First-principles data

amorphous oxide with a metal composition of In:Ga:Zn = 5:1:6, Zn atom (neighbours O at 1.95, 1.99, 2.04 and 2.44 Å; nearest metal Zn at 2.97 Å; 1.84 Å from the defect) at an O vacancy (charge +1; the missing O was bonded to 4 Zn; nearest metals Zn at 1.8 Å, Zn at 1.8 Å, Zn at 1.9 Å, Zn at 2.1 Å and Ga at 3.4 Å)
functional: r2SCAN
remark: not checked against measurements; a learned potential made the glass; it may ionize in a larger cell; the isotropic part lacks core polarization; this form is never the stable one in HSE06
⁶⁷Zn isotropic hyperfine parameter A_iso: 140 MHz
smallest-magnitude principal component of the zinc-67 hyperfine interaction: 133 MHz
principal ⁶⁷Zn HFCC (middle in magnitude): 134 MHz
largest-magnitude principal value of the ⁶⁷Zn hyperfine tensor: 152 MHz

amorphous Ga-Zn oxide (Ga:Zn = 1:2), Zn atom (neighbours O at 1.90, 1.95, 2.11 and 2.36 Å; H at 1.62 Å; nearest metal Zn at 2.83 Å; 1.62 Å from the defect) at interstitial H (charge 0; as H on metal; nearest metals Zn at 1.6 Å, Zn at 1.7 Å, Ga at 2.6 Å, Zn at 2.7 Å and Zn at 2.9 Å)
functional: r2SCAN
remark: a learned potential made the glass; the structure isn't a minimum in HSE06; the isotropic part lacks core polarization; this form is never the stable one in HSE06
⁶⁷Zn isotropic hyperfine parameter A_iso: 27.6 MHz
smallest-magnitude principal component of the zinc-67 hyperfine interaction: 15.7 MHz
principal ⁶⁷Zn HFCC (middle in magnitude): 27.7 MHz
largest-magnitude principal value of the ⁶⁷Zn hyperfine tensor: 39.4 MHz

amorphous InGaZnO4 (cooled at 3 K/ps), Zn atom (neighbours O at 1.91, 1.94, 2.09, 2.17 and 2.29 Å; nearest metal Ga at 2.95 Å; 4.87 Å from the defect) at an O vacancy holding one H (charge 0; as H on metal; the missing O was bonded to 1 In, 1 Ga and 2 Zn; nearest metals Ga at 1.8 Å, Zn at 2.1 Å, In at 2.4 Å, Zn at 2.5 Å and Ga at 3.5 Å)
functional: HSE06 on r2SCAN geometries
remark: not checked against measurements; a learned potential made the glass; it may ionize in a larger cell; the isotropic part lacks core polarization; this form is never the stable one in HSE06
⁶⁷Zn isotropic hyperfine parameter A_iso: 18.5 MHz
smallest-magnitude principal component of the zinc-67 hyperfine interaction: 17.7 MHz
principal ⁶⁷Zn HFCC (middle in magnitude): 17.9 MHz
largest-magnitude principal value of the ⁶⁷Zn hyperfine tensor: 19.9 MHz

amorphous In-Ga-Zn oxide (In:Ga:Zn = 1:3:2), Zn atom (neighbours O at 1.88, 1.95, 2.03 and 2.05 Å; nearest metal Zn at 2.79 Å; 4.51 Å from the defect) at an O vacancy (charge +1; the missing O was bonded to 3 Ga; nearest metals Ga at 1.7 Å, Ga at 1.7 Å, Zn at 3.1 Å, Ga at 3.3 Å and Zn at 3.3 Å)
functional: HSE06 on r2SCAN geometries
remark: not checked against measurements; a learned potential made the glass; the isotropic part lacks core polarization; this form is never the stable one in HSE06
⁶⁷Zn isotropic hyperfine parameter A_iso: 9.0 MHz
smallest-magnitude principal component of the zinc-67 hyperfine interaction: 8.1 MHz
principal ⁶⁷Zn HFCC (middle in magnitude): 8.3 MHz
largest-magnitude principal value of the ⁶⁷Zn hyperfine tensor: 10.7 MHz

amorphous oxide with a metal composition of In:Ga:Zn = 2:1:2, Zn atom (neighbours O at 1.95, 1.97 and 2.04 Å; nearest metal Zn at 2.82 Å; 1.81 Å from the defect) with the most spin in its sphere at an O vacancy (charge +1; the missing O was bonded to 2 In and 2 Zn; nearest metals Zn at 1.8 Å, Zn at 1.9 Å, In at 2.2 Å, In at 2.6 Å and Ga at 3.3 Å)
functional: r2SCAN
remark: not checked against measurements; a learned potential made the glass; it may ionize in a larger cell; the isotropic part lacks core polarization; this form is never the stable one in HSE06
⁶⁷Zn isotropic hyperfine parameter A_iso: 226 MHz
smallest-magnitude principal component of the zinc-67 hyperfine interaction: 216 MHz
principal ⁶⁷Zn HFCC (middle in magnitude): 219 MHz
largest-magnitude principal value of the ⁶⁷Zn hyperfine tensor: 242 MHz

amorphous In-Zn-O with In:Zn = 1:3, Zn atom (neighbours O at 1.90, 1.97 and 1.99 Å; H at 1.70 Å; nearest metal Zn at 2.85 Å; 1.7 Å from the defect) at interstitial H (charge 0; as H on metal; nearest metals Zn at 1.6 Å, Zn at 1.7 Å, Zn at 2.8 Å, In at 2.9 Å and Zn at 3.4 Å)
functional: HSE06 on r2SCAN geometries
remark: a learned potential made the glass; the structure isn't a minimum in HSE06; the isotropic part lacks core polarization; this form is never the stable one in HSE06
⁶⁷Zn isotropic hyperfine parameter A_iso: -23.1 MHz
smallest-magnitude principal component of the zinc-67 hyperfine interaction: -11.1 MHz
principal ⁶⁷Zn HFCC (middle in magnitude): -25.4 MHz
largest-magnitude principal value of the ⁶⁷Zn hyperfine tensor: -32.7 MHz

amorphous Ga-Zn-O with Ga:Zn = 1:1, Zn atom (neighbours O at 1.88, 1.94 and 1.94 Å; nearest metal Ga at 2.80 Å; 2.35 Å from the defect) at an O vacancy holding one H (charge 0; as H on metal; the missing O was bonded to 1 Ga and 3 Zn; nearest metals Zn at 1.7 Å, Zn at 2.0 Å, Ga at 2.2 Å, Zn at 2.3 Å and Ga at 3.3 Å)
functional: LAK on r2SCAN geometries
remark: not checked against measurements; a learned potential made the glass; the isotropic part lacks core polarization; this form is never the stable one in HSE06
⁶⁷Zn isotropic hyperfine parameter A_iso: 31.0 MHz
smallest-magnitude principal component of the zinc-67 hyperfine interaction: 22.0 MHz
principal ⁶⁷Zn HFCC (middle in magnitude): 29.0 MHz
largest-magnitude principal value of the ⁶⁷Zn hyperfine tensor: 42.1 MHz

amorphous oxide with a metal composition of In:Ga:Zn = 1:3:6, Zn atom (neighbours O at 1.87, 1.88 and 1.94 Å; H at 1.66 Å; nearest metal Zn at 3.06 Å; 1.66 Å from the defect) at interstitial H (charge 0; as H on metal; nearest metals Zn at 1.7 Å, Zn at 1.7 Å, Zn at 2.8 Å, Zn at 3.0 Å and Zn at 3.1 Å)
functional: r2SCAN
remark: a learned potential made the glass; the structure isn't a minimum in HSE06; the isotropic part lacks core polarization; this form is never the stable one in HSE06
⁶⁷Zn isotropic hyperfine parameter A_iso: -36.2 MHz
smallest-magnitude principal component of the zinc-67 hyperfine interaction: -19.4 MHz
principal ⁶⁷Zn HFCC (middle in magnitude): -38.2 MHz
largest-magnitude principal value of the ⁶⁷Zn hyperfine tensor: -50.9 MHz

amorphous In-Zn-O with In:Zn = 1:5, Zn atom (neighbours O at 1.95, 1.98, 1.99 and 2.00 Å; nearest metal Zn at 2.77 Å; 3.06 Å from the defect) at interstitial H (charge 0; as H on metal; nearest metals Zn at 1.7 Å, Zn at 1.7 Å, Zn at 2.5 Å, Zn at 2.9 Å and Zn at 3.0 Å)
functional: r2SCAN
remark: a learned potential made the glass; the structure isn't a minimum in HSE06; the isotropic part lacks core polarization; this form is never the stable one in HSE06
⁶⁷Zn isotropic hyperfine parameter A_iso: -6.2 MHz
smallest-magnitude principal component of the zinc-67 hyperfine interaction: -5.5 MHz
principal ⁶⁷Zn HFCC (middle in magnitude): -5.8 MHz
largest-magnitude principal value of the ⁶⁷Zn hyperfine tensor: -7.3 MHz

amorphous oxide with a metal composition of In:Ga:Zn = 2:1:3, Zn atom (neighbours O at 1.95, 1.98, 2.01 and 2.06 Å; H at 1.88 Å; nearest metal Zn at 2.87 Å; 1.88 Å from the defect) at interstitial H (charge 0; as H on metal; nearest metals Zn at 1.8 Å, Zn at 1.9 Å, Zn at 2.6 Å, Ga at 2.6 Å and Zn at 3.0 Å)
functional: LAK on r2SCAN geometries
remark: a learned potential made the glass; the structure isn't a minimum in HSE06; the isotropic part lacks core polarization; this form is never the stable one in HSE06
⁶⁷Zn isotropic hyperfine parameter A_iso: -34.1 MHz
smallest-magnitude principal component of the zinc-67 hyperfine interaction: -21.9 MHz
principal ⁶⁷Zn HFCC (middle in magnitude): -36.7 MHz
largest-magnitude principal value of the ⁶⁷Zn hyperfine tensor: -43.7 MHz

amorphous In-Zn-O with In:Zn = 5:1, Zn atom (neighbours O at 1.94, 2.03 and 2.07 Å; H at 1.72 and 1.77 Å; nearest metal Zn at 2.82 Å; 1.72 Å from the defect) at an O vacancy holding two H (charge +1; as two H on metals; the missing O was bonded to 4 In and 1 Zn; nearest metals Zn at 1.9 Å, In at 2.4 Å, In at 2.6 Å, In at 2.8 Å and In at 2.8 Å)
functional: r2SCAN
remark: a learned potential made the glass; the structure isn't a minimum in HSE06; the isotropic part lacks core polarization; this form is never the stable one in HSE06
⁶⁷Zn isotropic hyperfine parameter A_iso: -56.4 MHz
smallest-magnitude principal component of the zinc-67 hyperfine interaction: -42.5 MHz
principal ⁶⁷Zn HFCC (middle in magnitude): -57.8 MHz
largest-magnitude principal value of the ⁶⁷Zn hyperfine tensor: -68.9 MHz

amorphous Ga-Zn-O with Ga:Zn = 1:5, Zn atom (neighbours O at 1.96, 1.99, 2.00 and 2.01 Å; nearest metal Zn at 2.80 Å; 3.87 Å from the defect) at an O vacancy (charge +1; the missing O was bonded to 4 Zn; nearest metals Zn at 1.5 Å, Zn at 2.0 Å, Zn at 2.0 Å, Zn at 2.9 Å and Zn at 3.5 Å)
functional: HSE06 on r2SCAN geometries
remark: not checked against measurements; a learned potential made the glass; the isotropic part lacks core polarization; this form is never the stable one in HSE06
⁶⁷Zn isotropic hyperfine parameter A_iso: 6.1 MHz
smallest-magnitude principal component of the zinc-67 hyperfine interaction: 5.7 MHz
principal ⁶⁷Zn HFCC (middle in magnitude): 6.2 MHz
largest-magnitude principal value of the ⁶⁷Zn hyperfine tensor: 6.2 MHz

amorphous oxide with a metal composition of In:Ga:Zn = 3:1:1, Zn atom (neighbours O at 1.93, 1.97, 2.03 and 2.08 Å; H at 1.72 Å; nearest metal In at 3.02 Å; 1.72 Å from the defect) at interstitial H (charge 0; as H on metal; nearest metals Zn at 1.7 Å, In at 1.9 Å, In at 3.4 Å, In at 3.5 Å and Zn at 3.6 Å)
functional: LAK on r2SCAN geometries
remark: a learned potential made the glass; the structure isn't a minimum in HSE06; the isotropic part lacks core polarization; this form is never the stable one in HSE06
⁶⁷Zn isotropic hyperfine parameter A_iso: -58.9 MHz
smallest-magnitude principal component of the zinc-67 hyperfine interaction: -37.9 MHz
principal ⁶⁷Zn HFCC (middle in magnitude): -61.9 MHz
largest-magnitude principal value of the ⁶⁷Zn hyperfine tensor: -76.7 MHz

amorphous In-Ga-Zn oxide (In:Ga:Zn = 1:1:4), Zn atom (neighbours O at 1.91, 1.99, 2.19, 2.22 and 2.39 Å; H at 2.02 Å; nearest metal Ga at 2.83 Å; 2.02 Å from the defect) at interstitial H (charge 0; as H on metal; nearest metals Zn at 1.7 Å, Zn at 2.0 Å, Zn at 3.0 Å, Zn at 3.2 Å and In at 3.3 Å)
functional: r2SCAN
remark: a learned potential made the glass; the structure isn't a minimum in HSE06; the isotropic part lacks core polarization; this form is never the stable one in HSE06
⁶⁷Zn isotropic hyperfine parameter A_iso: -32.4 MHz
smallest-magnitude principal component of the zinc-67 hyperfine interaction: -26.1 MHz
principal ⁶⁷Zn HFCC (middle in magnitude): -31.1 MHz
largest-magnitude principal value of the ⁶⁷Zn hyperfine tensor: -40.0 MHz

amorphous In-Ga-Zn oxide (In:Ga:Zn = 2:1:1), Zn atom (neighbours O at 1.89, 1.90 and 1.97 Å; nearest metal In at 2.97 Å; 1.92 Å from the defect) at an O vacancy (charge +1; the missing O was bonded to 3 In and 1 Zn; nearest metals Zn at 1.9 Å, In at 2.0 Å, In at 2.4 Å, In at 2.7 Å and Zn at 3.5 Å)
functional: r2SCAN
remark: not checked against measurements; a learned potential made the glass; the isotropic part lacks core polarization; this form is never the stable one in HSE06
⁶⁷Zn isotropic hyperfine parameter A_iso: 44.9 MHz
smallest-magnitude principal component of the zinc-67 hyperfine interaction: 37.1 MHz
principal ⁶⁷Zn HFCC (middle in magnitude): 39.2 MHz
largest-magnitude principal value of the ⁶⁷Zn hyperfine tensor: 58.4 MHz

amorphous In-Zn oxide (In:Zn = 1:2), Zn atom (neighbours O at 1.86 and 1.89 Å; nearest metal Zn at 2.65 Å; 2.22 Å from the defect) with the most spin in its sphere at an O vacancy holding one H (charge 0; as H on metal; the missing O was bonded to 1 In and 3 Zn; nearest metals Zn at 2.0 Å, Zn at 2.2 Å, Zn at 2.3 Å, In at 2.4 Å and Zn at 2.7 Å)
functional: r2SCAN
remark: not checked against measurements; a learned potential made the glass; it may ionize in a larger cell; the isotropic part lacks core polarization; this form is never the stable one in HSE06
⁶⁷Zn isotropic hyperfine parameter A_iso: 284 MHz
smallest-magnitude principal component of the zinc-67 hyperfine interaction: 270 MHz
principal ⁶⁷Zn HFCC (middle in magnitude): 279 MHz
largest-magnitude principal value of the ⁶⁷Zn hyperfine tensor: 303 MHz

amorphous In-Ga-Zn oxide (In:Ga:Zn = 1:1:2), Zn atom (neighbours O at 1.84, 1.85 and 2.01 Å; nearest metal In at 2.95 Å; 2.48 Å from the defect) at an O vacancy (charge +1; the missing O was bonded to 1 In, 1 Ga and 2 Zn; nearest metals In at 1.6 Å, Zn at 2.3 Å, Zn at 2.5 Å, Ga at 2.7 Å and Zn at 3.5 Å)
functional: r2SCAN
remark: not checked against measurements; a learned potential made the glass; the isotropic part lacks core polarization; this form is never the stable one in HSE06
⁶⁷Zn isotropic hyperfine parameter A_iso: -22.7 MHz
smallest-magnitude principal component of the zinc-67 hyperfine interaction: -15.3 MHz
principal ⁶⁷Zn HFCC (middle in magnitude): -22.2 MHz
largest-magnitude principal value of the ⁶⁷Zn hyperfine tensor: -30.6 MHz

amorphous Ga-Zn-O with Ga:Zn = 5:1, Zn atom (neighbours O at 1.91, 1.91, 1.95 and 2.48 Å; nearest metal Ga at 3.02 Å; 4.51 Å from the defect) at an O vacancy (charge +1; the missing O was bonded to 3 Ga; nearest metals Ga at 1.7 Å, Ga at 1.8 Å, Ga at 2.3 Å, Ga at 3.4 Å and Ga at 3.4 Å)
functional: LAK on r2SCAN geometries
remark: not checked against measurements; a learned potential made the glass; the isotropic part lacks core polarization; this form is never the stable one in HSE06
⁶⁷Zn isotropic hyperfine parameter A_iso: 10.8 MHz
smallest-magnitude principal component of the zinc-67 hyperfine interaction: 9.6 MHz
principal ⁶⁷Zn HFCC (middle in magnitude): 10.7 MHz
largest-magnitude principal value of the ⁶⁷Zn hyperfine tensor: 12.2 MHz

amorphous In-Zn oxide (In:Zn = 1:1), Zn atom (neighbours O at 1.93, 1.94, 2.05 and 2.05 Å; H at 1.87 Å; nearest metal Zn at 2.85 Å; 1.87 Å from the defect) at interstitial H (charge 0; as H on metal; nearest metals Zn at 1.7 Å, Zn at 1.9 Å, Zn at 2.5 Å, Zn at 3.1 Å and Zn at 3.1 Å)
functional: HSE06 on r2SCAN geometries
remark: a learned potential made the glass; the structure isn't a minimum in HSE06; the isotropic part lacks core polarization; this form is never the stable one in HSE06
⁶⁷Zn isotropic hyperfine parameter A_iso: -43.8 MHz
smallest-magnitude principal component of the zinc-67 hyperfine interaction: -35.6 MHz
principal ⁶⁷Zn HFCC (middle in magnitude): -41.4 MHz
largest-magnitude principal value of the ⁶⁷Zn hyperfine tensor: -54.3 MHz

amorphous In-Ga-Zn oxide (In:Ga:Zn = 1:2:1), Zn atom (neighbours O at 1.93, 1.93 and 2.08 Å; nearest metal Ga at 2.81 Å; 2.14 Å from the defect) at an O vacancy holding one H (charge 0; as H on metal; the missing O was bonded to 2 Ga and 1 Zn; nearest metals Ga at 1.6 Å, Zn at 2.1 Å, Ga at 2.3 Å, Ga at 3.1 Å and Zn at 3.1 Å)
functional: r2SCAN
remark: not checked against measurements; a learned potential made the glass; the isotropic part lacks core polarization; this form is never the stable one in HSE06
⁶⁷Zn isotropic hyperfine parameter A_iso: 225 MHz
smallest-magnitude principal component of the zinc-67 hyperfine interaction: 213 MHz
principal ⁶⁷Zn HFCC (middle in magnitude): 217 MHz
largest-magnitude principal value of the ⁶⁷Zn hyperfine tensor: 244 MHz

amorphous oxide with a metal composition of In:Ga:Zn = 5:1:3, Zn atom (neighbours O at 1.86, 1.88 and 2.05 Å; nearest metal Zn at 2.95 Å; 2.16 Å from the defect) at an O vacancy (charge +1; the missing O was bonded to 1 Ga and 2 Zn; nearest metals Ga at 1.8 Å, Zn at 2.0 Å, Zn at 2.2 Å, In at 2.9 Å and Ga at 3.4 Å)
functional: HSE06 on r2SCAN geometries
remark: not checked against measurements; a learned potential made the glass; the isotropic part lacks core polarization; this form is never the stable one in HSE06
⁶⁷Zn isotropic hyperfine parameter A_iso: 17.5 MHz
smallest-magnitude principal component of the zinc-67 hyperfine interaction: 13.4 MHz
principal ⁶⁷Zn HFCC (middle in magnitude): 16.3 MHz
largest-magnitude principal value of the ⁶⁷Zn hyperfine tensor: 22.7 MHz

amorphous Ga-Zn-O with Ga:Zn = 2:1, Zn atom (neighbours O at 1.93, 1.95 and 2.04 Å; H at 1.92 Å; nearest metal Zn at 2.95 Å; 1.92 Å from the defect) at an O vacancy holding one H (charge 0; as H on metal; the missing O was bonded to 2 Ga and 1 Zn; nearest metals Zn at 1.9 Å, Ga at 2.0 Å, Ga at 2.5 Å, Ga at 2.7 Å and Ga at 3.2 Å)
functional: r2SCAN
remark: not checked against measurements; a learned potential made the glass; the isotropic part lacks core polarization; this form is never the stable one in HSE06
⁶⁷Zn isotropic hyperfine parameter A_iso: 21.1 MHz
smallest-magnitude principal component of the zinc-67 hyperfine interaction: 18.9 MHz
principal ⁶⁷Zn HFCC (middle in magnitude): 19.5 MHz
largest-magnitude principal value of the ⁶⁷Zn hyperfine tensor: 24.8 MHz